Computed values

According to DFT-PBEsol, GeMgNi (Pnma) (r2SCAN structure, axes b < a < c) has a specific Sharvin conductance, (111) plane of 0.587 ×10¹⁵ S/m².
At the DFT-PBEsol level, BaIn₂Pt (Cmcm) (r2SCAN structure, axes a < c < b) shows a specific Sharvin conductance, (001) plane of 0.374 ×10¹⁵ S/m², a specific Sharvin conductance, (100) plane of 0.360 ×10¹⁵ S/m², a specific Sharvin conductance, (010) plane of 0.329 ×10¹⁵ S/m², a specific Sharvin conductance, (110) plane of 0.353 ×10¹⁵ S/m², a specific Sharvin conductance, (101) plane of 0.355 ×10¹⁵ S/m² and a specific Sharvin conductance, (011) plane of 0.379 ×10¹⁵ S/m².
At the DFT-HSE06 level, LaMgSi₂ (I4₁/amd) (r2SCAN structure) shows a specific Sharvin conductance, (001) plane of 0.132 ×10¹⁵ S/m², a specific Sharvin conductance, (100) plane of 0.250 ×10¹⁵ S/m², a specific Sharvin conductance, (110) plane of 0.250 ×10¹⁵ S/m², a specific Sharvin conductance, (101) plane of 0.251 ×10¹⁵ S/m² and a specific Sharvin conductance, (111) plane of 0.250 ×10¹⁵ S/m².
At the LAK level, CGaTi₂ MAX phase (P6₃/mmc) (r2SCAN structure) shows a specific Sharvin conductance, (0001) plane of 0.190 ×10¹⁵ S/m², a specific Sharvin conductance, (101̄0) plane of 0.542 ×10¹⁵ S/m², a specific Sharvin conductance, (112̄0) plane of 0.519 ×10¹⁵ S/m² and a specific Sharvin conductance, (101̄1) plane of 0.536 ×10¹⁵ S/m².
At the DFT-r2SCAN level, CuMg₂ (Fddd) (with a the shortest axis and c the longest) (remark: not checked against measurements) shows a specific Sharvin conductance, (111) plane of 0.563 ×10¹⁵ S/m² and an average Sharvin conductance per unit area over all plane orientations of 0.534 ×10¹⁵ S/m².
According to DFT-PBEsol, pyrite-type rhodium diselenide (r2SCAN structure) has a specific Sharvin conductance, (001) plane of 0.592 ×10¹⁵ S/m², a specific Sharvin conductance, (110) plane of 0.611 ×10¹⁵ S/m² and a specific Sharvin conductance, (111) plane of 0.614 ×10¹⁵ S/m².
At the DFT-HSE06 level, In4PbBi3 (I4/mcm) (r2SCAN structure) (remark: without dispersion, so weakly bound layers or chains may lie too far apart) shows a specific Sharvin conductance, (001) plane of 0.176 ×10¹⁵ S/m², a specific Sharvin conductance, (100) plane of 0.378 ×10¹⁵ S/m², a specific Sharvin conductance, (110) plane of 0.357 ×10¹⁵ S/m², a specific Sharvin conductance, (101) plane of 0.337 ×10¹⁵ S/m² and a specific Sharvin conductance, (111) plane of 0.339 ×10¹⁵ S/m².
According to DFT-PBEsol, B₂CaIr₂ (Fddd) (r2SCAN structure, axes a < b < c) has a specific Sharvin conductance, (001) plane of 0.134 ×10¹⁵ S/m², a specific Sharvin conductance, (100) plane of 0.162 ×10¹⁵ S/m², a specific Sharvin conductance, (010) plane of 0.241 ×10¹⁵ S/m², a specific Sharvin conductance, (110) plane of 0.190 ×10¹⁵ S/m², a specific Sharvin conductance, (101) plane of 0.172 ×10¹⁵ S/m² and a specific Sharvin conductance, (011) plane of 0.210 ×10¹⁵ S/m².
According to DFT-r2SCAN, ZrP2 (Pnma) (r2SCAN structure, axes b < a < c) has a specific Sharvin conductance, (111) plane of 0.148 ×10¹⁵ S/m².
At the DFT-r2SCAN level, GaLi₂Pt (F4̄3m) (remark: not checked against measurements) shows a specific Sharvin conductance, (001) plane of 0.902 ×10¹⁵ S/m², a specific Sharvin conductance, (110) plane of 0.855 ×10¹⁵ S/m², a specific Sharvin conductance, (111) plane of 0.850 ×10¹⁵ S/m² and an average Sharvin conductance per unit area over all plane orientations of 0.870 ×10¹⁵ S/m².
At the r2SCAN+SOC level, YRh4B4 (P42/nmc) (r2SCAN structure) shows a specific Sharvin conductance, (001) plane of 0.411 ×10¹⁵ S/m², a specific Sharvin conductance, (100) plane of 0.549 ×10¹⁵ S/m², a specific Sharvin conductance, (110) plane of 0.519 ×10¹⁵ S/m², a specific Sharvin conductance, (101) plane of 0.545 ×10¹⁵ S/m² and a specific Sharvin conductance, (111) plane of 0.534 ×10¹⁵ S/m².
At the LAK level, Ni5Ga3 (Cmmm) (r2SCAN structure, axes c < a < b) shows a specific Sharvin conductance, (001) plane of 0.580 ×10¹⁵ S/m², a specific Sharvin conductance, (100) plane of 0.643 ×10¹⁵ S/m², a specific Sharvin conductance, (010) plane of 0.466 ×10¹⁵ S/m², a specific Sharvin conductance, (110) plane of 0.561 ×10¹⁵ S/m², a specific Sharvin conductance, (101) plane of 0.586 ×10¹⁵ S/m² and a specific Sharvin conductance, (011) plane of 0.570 ×10¹⁵ S/m².
According to LAK, RbAgF3 (I4/mcm) (r2SCAN structure) has a specific Sharvin conductance, (001) plane of 0.266 ×10¹⁵ S/m², a specific Sharvin conductance, (100) plane of 0.189 ×10¹⁵ S/m², a specific Sharvin conductance, (110) plane of 0.175 ×10¹⁵ S/m², a specific Sharvin conductance, (101) plane of 0.228 ×10¹⁵ S/m² and a specific Sharvin conductance, (111) plane of 0.214 ×10¹⁵ S/m².
At the r2SCAN+SOC level, CSi₃Y₅ (P6₃/mcm) (r2SCAN structure) shows a specific Sharvin conductance, (0001) plane of 0.384 ×10¹⁵ S/m², a specific Sharvin conductance, (101̄0) plane of 0.147 ×10¹⁵ S/m², a specific Sharvin conductance, (112̄0) plane of 0.147 ×10¹⁵ S/m² and a specific Sharvin conductance, (101̄1) plane of 0.309 ×10¹⁵ S/m².
According to DFT-r2SCAN, ZrGa2-type Al₂Ti (with the a axis shorter than b) (remark: not checked against measurements) has a specific Sharvin conductance, (001) plane of 0.328 ×10¹⁵ S/m², a specific Sharvin conductance, (100) plane of 0.474 ×10¹⁵ S/m², a specific Sharvin conductance, (010) plane of 0.402 ×10¹⁵ S/m², a specific Sharvin conductance, (110) plane of 0.460 ×10¹⁵ S/m², a specific Sharvin conductance, (101) plane of 0.423 ×10¹⁵ S/m² and a specific Sharvin conductance, (011) plane of 0.336 ×10¹⁵ S/m².
At the DFT-r2SCAN level, Au₃Rb₂ (Immm) (r2SCAN structure, axes a < b < c) shows a specific Sharvin conductance, (111) plane of 0.294 ×10¹⁵ S/m².
According to r2SCAN+SOC, LuAg2 (I4/mmm) (r2SCAN structure) has a specific Sharvin conductance, (001) plane of 0.435 ×10¹⁵ S/m², a specific Sharvin conductance, (100) plane of 0.447 ×10¹⁵ S/m², a specific Sharvin conductance, (110) plane of 0.486 ×10¹⁵ S/m², a specific Sharvin conductance, (101) plane of 0.460 ×10¹⁵ S/m² and a specific Sharvin conductance, (111) plane of 0.478 ×10¹⁵ S/m².
At the DFT-PBEsol level, BaCd₂Pt (Cmcm) (r2SCAN structure, axes a < c < b) shows a specific Sharvin conductance, (111) plane of 0.420 ×10¹⁵ S/m².
According to DFT-HSE06, Lu₂Ni₃Si₅ (Ibam) (r2SCAN structure, axes c < a < b) has a specific Sharvin conductance, (001) plane of 0.374 ×10¹⁵ S/m², a specific Sharvin conductance, (100) plane of 0.260 ×10¹⁵ S/m², a specific Sharvin conductance, (010) plane of 0.326 ×10¹⁵ S/m², a specific Sharvin conductance, (110) plane of 0.294 ×10¹⁵ S/m², a specific Sharvin conductance, (101) plane of 0.344 ×10¹⁵ S/m² and a specific Sharvin conductance, (011) plane of 0.370 ×10¹⁵ S/m².
According to LAK, B₂GeMg₂Rh₅ (P4/mbm) (r2SCAN structure) has a specific Sharvin conductance, (001) plane of 0.315 ×10¹⁵ S/m², a specific Sharvin conductance, (100) plane of 0.223 ×10¹⁵ S/m², a specific Sharvin conductance, (110) plane of 0.222 ×10¹⁵ S/m², a specific Sharvin conductance, (101) plane of 0.308 ×10¹⁵ S/m² and a specific Sharvin conductance, (111) plane of 0.303 ×10¹⁵ S/m².
At the DFT-PBEsol level, B₃Ru₂ (P6₃/mmc) (remark: not checked against measurements) shows a specific Sharvin conductance, (0001) plane of 0.353 ×10¹⁵ S/m², a specific Sharvin conductance, (101̄0) plane of 0.504 ×10¹⁵ S/m², a specific Sharvin conductance, (112̄0) plane of 0.538 ×10¹⁵ S/m², a specific Sharvin conductance, (101̄1) plane of 0.516 ×10¹⁵ S/m² and an average Sharvin conductance per unit area over all plane orientations of 0.510 ×10¹⁵ S/m².
At the DFT-HSE06 level, rocksalt lanthanum monoantimonide (Fm3̄m) (r2SCAN structure) (remark: without dispersion, so weakly bound layers or chains may lie too far apart; its Fermi surface is small, so slight doping could change this greatly) shows a specific Sharvin conductance, (001) plane of 0.0360 ×10¹⁵ S/m², a specific Sharvin conductance, (110) plane of 0.0375 ×10¹⁵ S/m² and a specific Sharvin conductance, (111) plane of 0.0381 ×10¹⁵ S/m².
At the DFT-r2SCAN level, Rh₂Si₂Y (I4/mmm) (remark: not checked against measurements) shows a specific Sharvin conductance, (001) plane of 0.586 ×10¹⁵ S/m², a specific Sharvin conductance, (100) plane of 0.423 ×10¹⁵ S/m², a specific Sharvin conductance, (110) plane of 0.412 ×10¹⁵ S/m², a specific Sharvin conductance, (101) plane of 0.446 ×10¹⁵ S/m², a specific Sharvin conductance, (111) plane of 0.435 ×10¹⁵ S/m² and an average Sharvin conductance per unit area over all plane orientations of 0.480 ×10¹⁵ S/m².
According to DFT-HSE06, Co₄Sb₁₂Sn (Im3̄) (r2SCAN structure) has a specific Sharvin conductance, (001) plane of 0.254 ×10¹⁵ S/m², a specific Sharvin conductance, (110) plane of 0.279 ×10¹⁵ S/m² and a specific Sharvin conductance, (111) plane of 0.288 ×10¹⁵ S/m².
According to DFT-PBEsol, KZrS2 (R-3m) (r2SCAN structure) (remark: the lattice has imaginary phonons at 295 K in one or more functionals) has a specific Sharvin conductance, (0001) plane of 0.121 ×10¹⁵ S/m², a specific Sharvin conductance, (101̄0) plane of 0.475 ×10¹⁵ S/m², a specific Sharvin conductance, (112̄0) plane of 0.470 ×10¹⁵ S/m² and a specific Sharvin conductance, (101̄1) plane of 0.470 ×10¹⁵ S/m².
According to DFT-r2SCAN, CaNi₂Zn₃ (P6/mmm) (r2SCAN structure) has a specific Sharvin conductance, (0001) plane of 0.725 ×10¹⁵ S/m², a specific Sharvin conductance, (101̄0) plane of 0.480 ×10¹⁵ S/m², a specific Sharvin conductance, (112̄0) plane of 0.472 ×10¹⁵ S/m² and a specific Sharvin conductance, (101̄1) plane of 0.732 ×10¹⁵ S/m².
According to DFT-r2SCAN, C14 Cr₂Ta (r2SCAN structure) has a specific Sharvin conductance, (0001) plane of 0.657 ×10¹⁵ S/m², a specific Sharvin conductance, (101̄0) plane of 0.504 ×10¹⁵ S/m², a specific Sharvin conductance, (112̄0) plane of 0.521 ×10¹⁵ S/m² and a specific Sharvin conductance, (101̄1) plane of 0.541 ×10¹⁵ S/m².
At the DFT-PBEsol level, CrB-type yttrium monosilicide (r2SCAN structure, axes c < a < b) shows a specific Sharvin conductance, (111) plane of 0.527 ×10¹⁵ S/m².
At the DFT-r2SCAN level, C54 TiGe2 (Fddd) (r2SCAN structure, axes a < b < c) shows a specific Sharvin conductance, (001) plane of 0.474 ×10¹⁵ S/m², a specific Sharvin conductance, (100) plane of 0.575 ×10¹⁵ S/m², a specific Sharvin conductance, (010) plane of 0.497 ×10¹⁵ S/m², a specific Sharvin conductance, (110) plane of 0.554 ×10¹⁵ S/m², a specific Sharvin conductance, (101) plane of 0.544 ×10¹⁵ S/m² and a specific Sharvin conductance, (011) plane of 0.527 ×10¹⁵ S/m².
According to DFT-r2SCAN, Ba₃Ge₁₆Rh₄ (I4/mmm) (r2SCAN structure) has a specific Sharvin conductance, (001) plane of 0.252 ×10¹⁵ S/m², a specific Sharvin conductance, (100) plane of 0.376 ×10¹⁵ S/m², a specific Sharvin conductance, (110) plane of 0.369 ×10¹⁵ S/m², a specific Sharvin conductance, (101) plane of 0.369 ×10¹⁵ S/m² and a specific Sharvin conductance, (111) plane of 0.366 ×10¹⁵ S/m².
At the DFT-r2SCAN level, B2 PdSc (remark: not checked against measurements) shows a specific Sharvin conductance, (001) plane of 0.844 ×10¹⁵ S/m², a specific Sharvin conductance, (110) plane of 0.960 ×10¹⁵ S/m², a specific Sharvin conductance, (111) plane of 1.02 ×10¹⁵ S/m² and an average Sharvin conductance per unit area over all plane orientations of 0.955 ×10¹⁵ S/m².
At the DFT-HSE06 level, elemental magnesium (I4/mmm) (r2SCAN structure) (remark: in the main functional it relaxed into a higher symmetry; the lattice has imaginary phonons at 295 K in one or more functionals) shows a specific Sharvin conductance, (001) plane of 0.963 ×10¹⁵ S/m², a specific Sharvin conductance, (100) plane of 0.961 ×10¹⁵ S/m², a specific Sharvin conductance, (110) plane of 0.964 ×10¹⁵ S/m², a specific Sharvin conductance, (101) plane of 0.957 ×10¹⁵ S/m² and a specific Sharvin conductance, (111) plane of 0.962 ×10¹⁵ S/m².